First-principles data

crystal	symmetry	system	theory	volume [Å³ per atom]
Pb4SnS3Se2	I4mm	-0.5% uniaxial strain along [100]	PET-OMat-S (machine-learned potential)	27.9
Ge7Si	P3m1	+1% biaxial strain in the (0001) plane	PBEsol	22.9
Re1 S4 W1	Cm	(100) biaxial strain, ε = +3%	PBE+D3(BJ)	17.8
ordered Ta$_{0.2}$Nb$_{0.8}$N	R$\bar{3}$m	at 12 GPa	r2SCAN+rVV10	10.5